Task: estimate the PBE result for S(N) in titanium(III) nitride (TiN) (doped with 6.25% sulfur).
Answer: a 4.301 Å, average distance from the dopant site to its 6 nearest neighbors 2.339 Å and lattice volume change on a per-atom basis 3.819 %

Q: What does PBEsol give for Zn substituting for Al in YIrAl in Imma (8.33% Zn)?
A: The electronic DOS in a window of about ±0.4 eV centered on the Fermi energy is 0.625 states/eV per atom.

Task: estimate the LDA result for Al6As5P in P31m (remark: doubtful: it includes the strain energy of another functional's geometry).
Answer: enthalpy of formation -0.48 eV atom⁻¹

Q: What does PBEsol give for magnesium metasilicate (MgSiO3) in C2/m?
A: The calculated direct band gap is 4.664 eV.
Measurements on MgSiO3 (enstatite, Pbca) find a band gap of 8.8 eV (300 K, normal-incidence specular reflectance).

Q: What does PBE+D3(BJ) give for a sheet of Ti4N4Cl3Br in Fmm2 (2 layers)?
A: The cleaving energy is 0.28 J m-2.

Task: estimate the GFN1-xTB (tight binding) result for v(Pt)^{0} in PtS4Ti in P-3m1 (calculated in a cell of 24 atoms) (remark: doubtful: it relaxed to a cell whose proportions differ from the given one's by over 8%).
Answer: electronic DOS in a window of about ±0.4 eV centered on the Fermi energy 0.830 states/eV per atom

Q: What does PBEsol give for NiPdSi2 in Pmm2?
A: The electronic DOS in a window of about ±0.2 eV centered on the Fermi energy is 0.286 states/eV per atom and the mean carrier speed at the Fermi energy is 6.154 10⁵ m/s.

Q: What does PBE give for AlTa in P4/mmm?
A: The volume is 16.8 Å^3/atom.

Q: What does PBEsol give for the (100) surface plane of Ca2GePd2 in Fdd2 (9.9 Å thick layer)?
A: The electronic DOS in a window of about ±0.2 eV centered on the Fermi energy is 0.657 states/eV per atom.

Q: What does PBE give for CoNi4Si10 in Immm?
A: The a is 3.828 Å, the lattice parameter b is 5.413 Å and the unit cell dimension c is 19.15 Å.

Task: estimate the PBEsol result for Al3InN4 in P-43m.
Answer: arithmetic mean of the Voigt and Reuss shear moduli 96.29 GPa, VRH Young's modulus 245.8 GPa, mixing enthalpy with respect to F-43m InN and F-43m AlN 48.86 meV atom⁻¹, Poisson's ratio (Voigt–Reuss–Hill average) 0.276, empirical-model Hv 14.54 GPa and isotropic aggregate VP 8.307 km/s

Task: estimate the PBE result for the (110) surface of HfTiSi4 in F222 (8.5 Å film).
Answer: electronic DOS in a window of about ±0.2 eV centered on the Fermi energy 0.585 states/eV per atom